Task: estimate the WC result for Nb4PtRh11 in I4/mmm, #139 (remark: doubtful: the average over energy may be far from the value at the Fermi level itself, and can even change the other way).
Answer: DOS near EF (about ±0.4 eV) 0.616 states/eV per atom

Task: estimate the LDA result for a palladium substitutional on tin in NiAs-type SnCu (1 out of 16).
Answer: DOS near EF (about ±0.4 eV) 0.355 states/eV per atom

Task: estimate the HSEsol result for a substitutional yttrium dopant in bcc Cr (1 out of 32).
Answer: DOS near EF (about ±0.4 eV) 0.432 states/eV per atom

Q: What does LDA give for an arsenic substitutional on phosphorus (site 2 of 2) in Y6P3TeSe2 in P-1, #2 (1 out of 9)?
A: The DOS near EF (about ±0.4 eV) is 0.331 states/eV per atom.